Formula & Space group & Case & Method & Result \\
\hline
Ga₄In₄P₃As₅ & Pm, #6 & bismuth-for-arsenic substitution (Bi_As) (site 3 of 5), 1 in 10 & r2SCAN meta-GGA & a-axis lattice constant 9.804 Å; unit cell dimension b 4.105 Å; c lattice constant 9.918 Å; ⟨d_NN⟩ (dopant site, 4-fold coordination) 2.793 Å; change in average atomic volume 1.927 % \\
titanium aluminum phosphide (Ti₆Al₂P) & P-62m, #189 & - & r2SCAN meta-GGA & a-axis lattice constant 7.130 Å; c lattice constant 3.310 Å \\
Ti2Pt9Zn & P4/mmm & - & DFT (PBEsol) & a-axis lattice constant 3.891 Å; c lattice constant 11.64 Å \\
PuPt2 & Fd-3m & Al substituting for Pt, 1 in 16 & DFT (PBEsol) & a-axis lattice constant 7.598 Å; ⟨d_NN⟩ (dopant site, 6-fold coordination) 2.565 Å; change in average atomic volume -0.094 % \\
Pd-Cu-In compound Pd₂CuIn & P3m1, #156 & lithium-for-palladium substitution (Li_Pd) (next to 3 In and 9 Pd), 5.56% Li & r2SCAN meta-GGA & a-axis lattice constant 2.938 Å; c lattice constant 8.508 Å; ⟨d_NN⟩ (dopant site, 12-fold coordination) 2.877 Å; change in average atomic volume 0.083 % \\
Pd₂SrGeP & I4mm, #107 & lithium-for-palladium substitution (Li_Pd), 1 in 10 & r2SCAN meta-GGA & a-axis lattice constant 4.306 Å; c lattice constant 10.09 Å; ⟨d_NN⟩ (dopant site, 4-fold coordination) 2.574 Å; change in average atomic volume -0.018 % \\
Pt2SSe3 & - & sheet & r2SCAN meta-GGA & a-axis lattice constant 3.660 Å; unit cell dimension b 12.68 Å; thickness between the outermost atoms 2.801 Å \\
lanthanum copper tin sulfide (La₃CuSnS₇) & P6₃, #173 & zinc-for-copper substitution (Zn_Cu), 1 in 4 & r2SCAN meta-GGA & a-axis lattice constant 10.19 Å; c lattice constant 6.412 Å; ⟨d_NN⟩ (dopant site, 3-fold coordination) 2.264 Å; change in average atomic volume 1.517 % \\